| crystal | space group | system | theory | remark | result |
|---|---|---|---|---|---|
| D022 VNi3 | - | 8 GPa | DFT-PBE | - | density of states N(E) averaged over approximately EF ± 0.2 eV 0.668 states/eV per atom; mean carrier speed at the Fermi energy 2.724 10⁵ m/s; direction-averaged Drude plasma frequency 3.849 eV; bare in-plane plasma frequency ωp,ab 3.903 eV; Drude plasma energy ħω_p along the c axis 3.740 eV; ρ0λ averaged over transport directions 11.70 10⁻¹⁶ Ω m² |
| W3Ge2Si4 | Cm, no. 8 | (100) biaxial strain, ε∥ = +2.25%, ε⊥ = 0 | DFT (LDA) | doubtful | density of states N(E) averaged over approximately EF ± 0.2 eV 0.148 states/eV per atom |
| HfZrCN | P3m1, no. 156 | - | rSCAN | - | density of states N(E) averaged over approximately EF ± 0.2 eV 0.364 states/eV per atom; mean carrier speed at the Fermi energy 4.474 10⁵ m/s |
| Ni4GePt | P-6m2 | - | rSCAN | - | density of states N(E) averaged over approximately EF ± 0.2 eV 1.173 states/eV per atom |
| MgSnSTe | P4/mmm, no. 123 | 1.5 GPa | DFT-PBE | doubtful | density of states N(E) averaged over approximately EF ± 0.2 eV 0.100 states/eV per atom |
| NiRu | R-3m, no. 166 | +1.2% (0001) biaxial strain | DFT-PBE | - | density of states N(E) averaged over approximately EF ± 0.2 eV 1.545 states/eV per atom; mean carrier speed at the Fermi energy 3.011 10⁵ m/s; strain-induced change in total energy 6.054 meV atom⁻¹; average in-plane stress (tensile positive) 6.033 GPa |
| W3GeSi5 | Fmm2, no. 42 | 4 GPa | DFT-r2SCAN | doubtful: the average over energy may be far from the value at the Fermi level itself, and can even change the other way | density of states N(E) averaged over approximately EF ± 0.2 eV 0.071 states/eV per atom |
| TaTi2VSi4 | Pmmm, no. 47 | -3.6% (001) biaxial strain | DFT-PBE | - | density of states N(E) averaged over approximately EF ± 0.2 eV 0.564 states/eV per atom; strain-induced change in total energy 20.29 meV atom⁻¹; average in-plane stress (tensile positive) -6.211 GPa |
| NiBNP | P-6m2, no. 187 | +1.2% (0001) biaxial strain | DFT (LDA) | - | density of states N(E) averaged over approximately EF ± 0.2 eV 0.546 states/eV per atom; strain-induced change in total energy 6.914 meV atom⁻¹; average in-plane stress (tensile positive) 7.145 GPa |
| Ti4AlSi3 | Pm | -2.4% biaxial strain in the (010) plane | LAK | - | density of states N(E) averaged over approximately EF ± 0.2 eV 0.494 states/eV per atom |
| Ba2RuTaO6 | P4/mmm, no. 123 | +3% (001) biaxial strain | WC | - | density of states N(E) averaged over approximately EF ± 0.2 eV 0.306 states/eV per atom; degree of spin polarisation around EF -43.18 %; max. atomic spin moment ms 0.883 μ_B |
| MoGeSi | Cmmm, no. 65 | - | optB88-vdW | - | density of states N(E) averaged over approximately EF ± 0.2 eV 0.149 states/eV per atom |
| LiAg3Pd2H4 | Amm2, no. 38 | +2% strain along [100], no Poisson relaxation | rev-vdW-DF2 | - | density of states N(E) averaged over approximately EF ± 0.2 eV 0.128 states/eV per atom |
| AgNi | P4/mmm, no. 123 | -2.4% [001] uniaxial strain | DFT-PBEsol | - | density of states N(E) averaged over approximately EF ± 0.2 eV 1.421 states/eV per atom; mean carrier speed at the Fermi energy 2.576 10⁵ m/s; degree of spin polarisation around EF -58.81 %; max. atomic spin moment ms 0.299 μ_B; strain-induced change in total energy 1.651 meV atom⁻¹; uniaxial stress (tension positive) -1.399 GPa |
| RuIrAgCu | P3m1 | - | DFT (LDA) | - | density of states N(E) averaged over approximately EF ± 0.2 eV 0.806 states/eV per atom; mean carrier speed at the Fermi energy 4.497 10⁵ m/s |
| MoB2 | P63/mmc, no. 194 | +1.5% (11-20) biaxial strain | LAK | - | density of states N(E) averaged over approximately EF ± 0.2 eV 0.169 states/eV per atom |